Computed values

formula, case, theory, remark, electron energy at the peak of the ionization cross section [eV]
gaseous SnCl4(thf), name: tetrachloro(tetrahydrofuran)tin, binary-encounter-Bethe (BEB) theory on G0W0 levels//ωB97X-D3(BJ), not checked against measurements, 71
gaseous ZnCpEt, name: (cyclopentadienyl)(ethyl)zinc, binary-encounter-Bethe (BEB) theory on G0W0 levels//ωB97X-D3(BJ), not checked against measurements, 76
gaseous Se(SiMe3)2, name: bis(trimethylsilyl)selenium, binary-encounter-Bethe (BEB) theory on G0W0 levels//ωB97X-D3(BJ), not checked against measurements, 65
gaseous B(NMe2), name: (dimethylamido)boron, binary-encounter-Bethe (BEB) theory on G0W0 levels//ωB97X-D3(BJ), not checked against measurements, 72
gaseous CH2SiH3, name: silylmethyl radical, binary-encounter-Bethe (BEB) theory on G0W0 levels//ωB97X-D3(BJ), not checked against measurements, 64
gaseous CCl2I, name: dichloroiodomethyl radical, binary-encounter-Bethe (BEB) theory on G0W0 levels//ωB97X-D3(BJ), not checked against measurements, 64
gaseous SF5Cl, name: chloropentafluorosulfur, binary-encounter-Bethe (BEB) theory on G0W0 levels//ωB97X-D3(BJ), not checked against measurements, 107
gaseous Sn(OAc), name: (acetato)tin, binary-encounter-Bethe (BEB) theory on G0W0 levels//ωB97X-D3(BJ), not checked against measurements, 72